{"compound": "cubic ZrN", "space_group": "No. 225", "system": "in the TiN lattice", "method": "DFT-LDA", "N(E) within ~0.2 eV of EF [states/eV per atom]": 0.247, "average electron speed at the Fermi level [10⁵ m/s]": 12.68, "Hill-averaged shear modulus GH [GPa]": 269.1, "E_Hill [GPa]": 717.6, "single-crystal elastic constant C11 [GPa]": 1620, "single-crystal elastic constant C12 [GPa]": 267.6, "measured": "unstrained ZrN (fcc, Fm-3m): Young's modulus = 510 GPa; unstrained ZrN (rock salt, Fm-3m): shear modulus = 153 GPa (average shear modulus)"}